Computed values

## PdAgSn2, (11-20) film, about 10 Å thick, with Bi for the outermost Sn
DFT (r2SCAN) results
work function: 4.4 eV